DFT results

r2SCAN with half a core hole gives an O atom (neighbours Zn at 2.04 Å (which has 5 O), In at 2.08 Å (5 O), In at 2.14 Å (6 O), Zn at 2.22 Å (5 O)) in a-InZnO (In:Zn = 2:1) (defect-free, quenched sample 1, 1 eV broadening, energy scale calibrated to ZnO's measured peak) (remark: such values missed their lab check; a learned potential made the glass) an O K-edge XANES peak energy (peak 5 of 5) of 544.2 eV.